First-principles data

compound & case & method & remark & energy cost of dividing into two surface-bound clusters with 4 and 2 atoms [eV] \\
\hline
a 6-atom Ru cluster on a free monolayer of MoS2, with one top S in 16 missing & lowest form found, unreacted with the surface & HSE06+D3(BJ)//r2SCAN+rVV10 & the same calculation in r2SCAN+rVV10 missed its lab check; each separated part has a vacancy of its own; rests on an intact structure that is metastable against reacting with the surface & 0.71 \\